the gas-phase dissociative ionization e⁻ + GaCl2(dmae) → GaCl(dmae)⁺ + Cl + 2 e⁻, dmae: 2-dimethylaminoethoxo
functional: B2GP-PLYP-D3(BJ)//ωB97X-D3(BJ)
remark: not checked against measurements
0 K thermochemical threshold energy: 10.58 eV

3-atom Pt cluster on Ru(0001), with a full layer of H in fcc hollows, lowest form found, including any reaction with the surface
functional: DFT-PBEsol
remark: the same calculation in r2SCAN+rVV10 missed its lab check; it reacts with the surface, and a lower structure may well be missing; the program warned about an electronic state
average energy per atom needed to remove all atoms of the cluster from the surface to vacuum as free atoms: 5.72 eV

aqueous cleavage of the Ge-F bond of Ge(OH)3-F by H2O2 (keeping its O-O bond), 3 further explicit waters, etchant at 1 mol/L, associative path
functional: ωB97M-V/C-PCM//B3LYP-D4
remark: this method missed its lab check
relative Gibbs energy of the pre-reactive complex (25 °C, separated reactants as zero): 17.3 kJ mol⁻¹
ΔG‡(TS1) vs. separated reactants (Ge–O formation, 25 °C): 26.5 kJ mol⁻¹
Gibbs energy change from the separated reactants to the first intermediate (adduct) at 25 °C: 18.4 kJ mol⁻¹
Gibbs free energy change from the separated reactants to the second intermediate, an adduct, at 25 °C: 26.4 kJ mol⁻¹
G_rel of TS3 (breaking Ge···F bond, 2 H transfers, zero at separated reactants, 25 °C): 48.3 kJ mol⁻¹
Gibbs energy ΔG of the post-reactive complex relative to the reactants at infinite separation (25 °C): 43.3 kJ mol⁻¹

amorphous Si2N2O surface model with NH2, OH and NH groups at respective areal densities of 1.7, 3.4 and 3.4 nm⁻², reaction Ge2H6 → Ge2H5* + H* (with the H going to the surface's N or O, opening one of the surface's Si-N bonds), 1.18 nm² cell, gas at 10 Pa
functional: transition-state theory on optB88-vdW//r²SCAN+rVV10
remark: r2SCAN+rVV10 missed its lab check on sticking probabilities; an unconfirmed saddle; its edge-sharing tetrahedra may be unusually reactive; one patch of a glass that a learned potential made; the saddle may be that of another motion; the slab has a lower form; with estimated vibrations
Arrhenius activation energy Ea with the adsorbed state as initial state, T = 250 °C: 1.51 eV
log10 of the rate constant from the adsorbed state in s⁻¹ at 250 °C: -3.4
log10 of the reverse rate constant in s⁻¹ at 250 °C: 2.3
log10 of the one-way (forward) rate per site in s⁻¹ at 250 °C, with no reverse reaction: -10.6

nitrogen-decorated oxygen vacancy close to the a-Al2O3/bixbyite-In2O3(001) interface, 0.1 Å into the amorphous Al2O3 from interface 1
functional: HISS
remark: one site in one model; shallow levels aren't counted; includes a wider rearrangement of the stack
stable charge state with the Fermi level at the valence band maximum of bixbyite In2O3: 3 e
stable charge state with the Fermi level at the conduction band minimum of bixbyite In2O3: -1 e

IGZO (InGaZnO4) (P2/m, #10), vacancy–Al complex (Vac(In)–Al(Zn)), with its cations ordered, in its lowest form at each charge
functional: HSEsol
remark: not checked against measurements
(−/2−) charge transition level above the VBM: 1.17 eV
pressure coefficient of ε(-1/-2) − EV: -4 meV/GPa
pressure coefficient of the (-1/-2) transition level relative to the conduction band, as depth below the CBM: 27 meV/GPa

amorphous indium gallium zinc oxide with an atomic ratio of In:Ga:Zn = 5:1:3, O atom (bonded to 3 In and 1 Zn; 3.42 Å from the defect) at an O vacancy holding one H (charge -1; as H on metal; the missing O was bonded to 3 In and 1 Zn; nearest metals In at 1.7 Å, Zn at 2.1 Å, In at 2.5 Å, In at 2.6 Å and In at 3.4 Å)
functional: LAK on r²SCAN geometries
remark: such values missed their lab check; a learned potential made the glass; it may ionize in a larger cell; metals trap two of the electrons, and in HSE06 such forms are almost never as stable as charge +1; the sign means little, as η is near 1
¹⁷O quadrupole coupling constant (C_Q): 1.75 MHz

gas-phase reaction Rh(hfac)(CO)2 → Rh(hfac)(CO) + CO, hfac: hexafluoroacetylacetonate
functional: a collision-limit estimate on CCSD(T)//PBE0-D3(BJ) with Lindemann falloff
remark: not checked against measurements
log10(k_max / s⁻¹) at 300 °C in 100 Pa N2, with k_max an upper bound on the rate constant: -1.6

corundum (alumina), Cu interstitial (Cu(i)), charge 0, spin 1/2, about C1 symmetry, nucleus: O with 3 Al at 1.80 to 1.89 Å and 1 Cu at 2.03 Å, 2.45 Å from the atom with the most spin
functional: DFT-HSE06
remark: this charge is never the stable one; the sign means little, as η is near 1
nuclear quadrupole coupling constant of ¹⁷O: -2.27 MHz
asymmetry of the EFG tensor: 0.94

Cu2O(100) with 5.6 bridging OH/nm² (model of native copper oxide), reaction [C4H9S]* + HfCl4 → Cl* + [C4H9S]HfCl3 at a full inhibitor layer of butanethiol (bound by BuSH + OH* → C4H9S* + H2O; 5.6 per nm²), less one molecule per cell,, 1.43 nm² cell
functional: optB88-vdW//r²SCAN+rVV10
remark: not checked against measurements
reaction energy from the separated reactants to the separated products: 1.44 eV

Si(100)(2×1)-H, one H atop each dimer atom, etch step (*Ge)2(*GeH)SiH + H2O2(g) → (*Ge)2SiH(OH) + *GeH(OH) (H2O2 breaking the Si-Ge dimer bond; Ge in place of three of the site's Si neighbours), 1.18 nm² cell
functional: RPBE//r²SCAN+rVV10
remark: not checked against measurements
reaction energy ΔEr from the isolated reactants to the product: -3.77 eV

surface reaction MoO(NH3)Cl4(ads) → MoOCl4(ads) + NH3(ads) on Mo/N-terminated β-Mo2N(001)
functional: optB88-vdW//rev-vdW-DF2
remark: this method puts whole depositions too far uphill; the program warned about an electronic state
ΔE of reaction with adsorbates at infinite separation: -1.37 eV

pair of neutral O and Hf atoms in vacuum, lowest electronic state found, classical scattering by the repulsive part of the potential, by centre-of-mass energy
functional: scalar-relativistic r²SCAN
remark: not checked against measurements
σm at 100 eV: 2.69 Å²
σm at 300 eV: 1.70 Å²
σm at 1000 eV: 0.900 Å²
σm at 3000 eV: 0.438 Å²

amorphous indium gallium zinc oxide with an atomic ratio of In:Ga:Zn = 2:3:1, O atom (bonded to 2 Ga and 1 Zn; 3.09 Å from the defect) at an O vacancy (charge 0; the missing O was bonded to 1 In and 2 Ga; nearest metals Ga at 1.4 Å, Ga at 1.7 Å, In at 2.3 Å, Ga at 3.5 Å and Zn at 3.6 Å)
functional: DFT-r2SCAN
remark: not checked against measurements; a learned potential made the glass; with the core hole its sign may differ
O 1s BE shift (initial state only) vs. mean O BE of the defect-free film: -0.22 eV
initial-state ΔBE(O 1s) vs. the same atom without the defect: -0.07 eV

amorphous SiO2 on monolayer MoS2, Si atom (bonded to 4 O at 1.60 to 1.69 Å; 1.7 Å from the defect's centre; 1.8 Å into the amorphous SiO2 from the interface) at an O dangling bond (backed by one Si) (charge +1; 0.3 Å into the amorphous SiO2 from the interface) in a stack
functional: r²SCAN ΔSCF on HSE06+D3(BJ) geometries
remark: atoms' shifts narrowly missed their lab check; one small model of the interface; atoms move off their sites; the frozen core made Si's shifts 12% too large in test molecules
ΔBE (Si 2p, same atom, with defect minus without): 1.14 eV

dried amorphous SiO2, with strained, exposed Si and 1.4 free OH per nm², reaction O-H* + SiHCl3 → O-SiHCl2* + HCl, 1.45 nm² cell
functional: rev-vdW-DF2//r²SCAN+rVV10
remark: r2SCAN+rVV10 missed its lab check on barriers; a higher saddle may lie on the way; one patch of a glass that a learned potential made; the slab has a lower form
surface reaction barrier starting from the adsorbed state: 0.89 eV
transition-state energy referenced to the reactants at infinite separation: 0.38 eV